Calculated properties

At the r²SCAN + SOC level, NaTlRaO3 (C2/c) shows a bandgap (r2SCAN, SOC included) of 1.42 eV. According to r²SCAN + SOC, cubic TaKBr6 (F-43m) has a bandgap (r2SCAN, SOC included) of 1.86 eV. According to r²SCAN + SOC, C6H12O4S (P21) has a bandgap (r2SCAN, SOC included) of 4.31 eV. At the r²SCAN + SOC level, monoclinic telluric acid (H6TeO6) shows a bandgap (r2SCAN, SOC included) of 4.23 eV. At the r²SCAN + SOC level, trigonal TiNaRbBr6 (P312) shows a bandgap (r2SCAN, SOC included) of 1.92 eV. According to r²SCAN + SOC, rhombohedral InY3K4S8 (R-3m) has a bandgap (r2SCAN, SOC included) of 1.74 eV. At the r²SCAN + SOC level, tetragonal MgNa2GeSe4 (I-42m) shows a bandgap (r2SCAN, SOC included) of 1.97 eV. According to r²SCAN + SOC, RaPbF6 (R-3) has a bandgap (r2SCAN, SOC included) of 4.04 eV. According to r²SCAN + SOC, orthorhombic ordered Mg0.4Cd0.2Zn0.4Se (Imm2) has a bandgap (r2SCAN, SOC included) of 1.95 eV. At the r²SCAN + SOC level, triclinic Ba3P4O13 (P-1) shows a bandgap (r2SCAN, SOC included) of 6.02 eV. According to r²SCAN + SOC, orthorhombic PdAgSbO4 (Imma) has a bandgap (r2SCAN, SOC included) of 0.42 eV. At the r²SCAN + SOC level, rhombohedral RbIn3Cr2O14H6 (R-3m) shows a bandgap (r2SCAN, SOC included) of 2.96 eV. According to r²SCAN + SOC, monoclinic Y2Se3 (C2/m) has a bandgap (r2SCAN, SOC included) of 1.46 eV. At the r²SCAN + SOC level, Lu3ScO6 (R-3) shows a bandgap (r2SCAN, SOC included) of 4.61 eV. According to r²SCAN + SOC, trigonal PtRbCsF6 (P-31c) has a bandgap (r2SCAN, SOC included) of 3.09 eV. According to r²SCAN + SOC, monoclinic Ba2P2Se6 (P21/c) has a bandgap (r2SCAN, SOC included) of 2.54 eV. At the r²SCAN + SOC level, orthorhombic GaTeF (Pnnm) shows a bandgap (r2SCAN, SOC included) of 2.21 eV. At the r²SCAN + SOC level, monoclinic Y5As2O10Br (C2/m) shows a bandgap (r2SCAN, SOC included) of 3.46 eV. At the r²SCAN + SOC level, tetragonal InMg2K2Cl7 (I4/mmm) shows a bandgap (r2SCAN, SOC included) of 4.46 eV. According to r²SCAN + SOC, InSbSe (Cm) has a bandgap (r2SCAN, SOC included) of 1.17 eV. At the r²SCAN + SOC level, triclinic C3H12B5NO10 (P-1) shows a bandgap (r2SCAN, SOC included) of 6.89 eV. According to r²SCAN + SOC, tetragonal HgK2GeO4 (I-4) has a bandgap (r2SCAN, SOC included) of 1.88 eV. At the r²SCAN + SOC level, monoclinic Tc2TlLiO8 (C2/m) shows a bandgap (r2SCAN, SOC included) of 3.01 eV. According to r²SCAN + SOC, monoclinic Ta2O9Te2 (P21/c) has a bandgap (r2SCAN, SOC included) of 3.67 eV. According to r²SCAN + SOC, triclinic AlLaO3 (P-1) has a bandgap (r2SCAN, SOC included) of 4.92 eV. In the lab, AlLaO3 (amorphous) shows a band gap of 5.6 eV. According to r²SCAN + SOC, hexagonal AuRb3Cs2P2 (P63/mmc) has a bandgap (r2SCAN, SOC included) of 0.52 eV. At the r²SCAN + SOC level, ZrFeIrAl (F-43m) shows a bandgap (r2SCAN, SOC included) of 0.52 eV. According to r²SCAN + SOC, orthorhombic SnZn2O4 (Cmmm) has a bandgap (r2SCAN, SOC included) of 1.33 eV. According to r²SCAN + SOC, orthorhombic CuLiK2H4 (Fddd) has a bandgap (r2SCAN, SOC included) of 2.41 eV. According to r²SCAN + SOC, tetragonal ZrF4 (I41/amd) has a bandgap (r2SCAN, SOC included) of 6.51 eV. According to r²SCAN + SOC, orthorhombic CaP4O11 (Cmce) has a bandgap (r2SCAN, SOC included) of 6.27 eV. At the r²SCAN + SOC level, tetragonal Lu2Ba2O5 (P4/mmm) shows a bandgap (r2SCAN, SOC included) of 2.18 eV.